Compound	Symmetry	Functional	Density of states within about 0.2 eV of the Fermi level [states/eV per atom]
Ta4V	Fmmm	DFT-PBE	1.339